Computed values

ordered Cd0.25Hg0.5Zn0.25S (space group No. 40) was studied in r²SCAN, where its hole mass (harmonic mean over directions) equals 0.238 m_e and its energy relative to the I-42m order equals 16.25 meV/atom. C12H12N2Te2 (space group No. 2) was studied in HISS (remark: doubtful), where its hole mass (harmonic mean over directions) equals 1.273 m_e. Within GLLB-SC, zinc blende SiC is found to have a hole mass (harmonic mean over directions) of 0.508 m_e. Measurements on it find a hole mass of 0.45 m_e (3C). Within r2SCAN+D3(BJ), C2H6N4Se2 (space group No. 14) (+1.5% biaxial strain parallel to (001), zero out-of-plane strain) is found to have a hole mass (harmonic mean over directions) of 1.427 m_e. Within TASK, Mg5TeSe4 (space group Immm) is found to have a hole mass (harmonic mean over directions) of 0.482 m_e. Within PBEsol, Cd2SnPb3S6 (space group No. 164) is found to have a hole mass (harmonic mean over directions) of 0.773 m_e. Mo2InCsO8 (space group No. 164) (+2.4% uniaxial deformation along [11-20]) was studied in LAK (remark: doubtful), where its hole mass (harmonic mean over directions) equals 3.784 m_e. HfSi3C4 (space group No. 215) (Imm2 chemical order, 50% hetero-pairs) was studied in LDA (VWN), where its hole mass (harmonic mean over directions) equals 0.774 m_e. In3ScS6 (space group No. 155) (R32 chemical order, 50% hetero-pairs) was studied in TM (remark: doubtful), where its hole mass (harmonic mean over directions) equals 0.904 m_e. Within optB88-vdW, AsFCl2 (space group Cm) (at 4 GPa) is found to have a hole mass (harmonic mean over directions) of 1.267 m_e. H3PO4 (space group No. 8) (P = 4 GPa) was studied in rev-vdW-DF2 (remark: doubtful), where its hole mass (harmonic mean over directions) equals 2.503 m_e. C16H6F4N2O2 (space group P21/c) (at 6 GPa) was studied in rVV10 (remark: doubtful), where its hole mass (harmonic mean over directions) equals 2.379 m_e. A sheet of ordered In0.5Ga0.5S0.5Se0.5 (biaxially strained in plane by +0.75%) was studied in PBEsol, where its hole mass (harmonic mean over directions) equals 0.658 m_e, its energy relative to the unstrained cell equals 0.495 meV/atom and its mean in-plane stress, positive in tension equals 0.312 N/m. MgBa2N6C6O6 (space group No. 148) was studied in PBEsol (remark: doubtful), where its hole mass (harmonic mean over directions) equals 4.905 m_e. Within r²SCAN, Ga2BeTe4 (space group No. 82) (+2% biaxial strain parallel to (001), zero out-of-plane strain) is found to have a hole mass (harmonic mean over directions) of 0.276 m_e, an energy relative to the unstrained cell of 5.861 meV/atom and a mean in-plane stress, positive in tension of 1.619 GPa. As2SSe2 (space group C2/m) (at 2 GPa) was studied in rev-vdW-DF2 (remark: doubtful: two programs disagree under rev-vdW-DF2), where its hole mass (harmonic mean over directions) equals 0.277 m_e. ordered MgTiIrIn0.5Al0.5 (space group No. 115) was studied in LAK, where its hole mass (harmonic mean over directions) equals 0.652 m_e and its median energy of the optical transitions equals 2.845 eV. Within r²SCAN, AuNaCaGeS4 (space group No. 5) (-3% equibiaxial strain in (010)) is found to have a hole mass (harmonic mean over directions) of 0.850 m_e, an energy relative to the unstrained cell of 11.45 meV/atom and a mean in-plane stress, positive in tension of -2.649 GPa. Within PBEsol, ordered Zn0.2Mg0.8S0.4Se0.6 (space group No. 119) (remark: doubtful) is found to have a hole mass (harmonic mean over directions) of 0.554 m_e. Within AK13, ordered Hg0.25Cd0.75Se0.5Te0.5 (space group No. 160) is found to have a hole mass (harmonic mean over directions) of 0.285 m_e. ordered Cd0.25Zn0.5Hg0.25S (space group No. 82) was studied in r²SCAN, where its hole mass (harmonic mean over directions) equals 0.402 m_e. PtNa2S2 (space group No. 71) (uniaxial ε_[010] = +1.6%, ε_⊥ = 0) was studied in PBEsol, where its hole mass (harmonic mean over directions) equals 1.105 m_e, its energy relative to the unstrained cell equals 0.988 meV/atom and its uniaxial stress, positive in tension equals 1.215 GPa. Within PBEsol, CdPb4S2Te3 (space group No. 8) (P = 1 GPa) (remark: doubtful: the gap is so narrow that the bands may be inverted) is found to have a hole mass (harmonic mean over directions) of 0.185 m_e. Ca2TeCl2 (space group No. 164) was studied in HLE16 (remark: doubtful), where its hole mass (harmonic mean over directions) equals 0.948 m_e.